Task: estimate the GGA-PBEsol result for InAl2Sb3 (space group No. 156).
Answer: ΔH_f -0.09 eV per atom

Task: estimate the PET-MAD-S 1.6 (machine-learned potential) result for InGaS3 (space group No. 161).
Answer: ΔH_f -0.69 eV per atom

Task: estimate the PET-MAD-S 1.6 (machine-learned potential) result for Zr2TiN3 (space group P-3m1).
Answer: ΔH_f -1.94 eV per atom

Task: estimate the GGA-PBE result for TaW2Mo2N5 (space group No. 187).
Answer: ΔH_f -0.36 eV per atom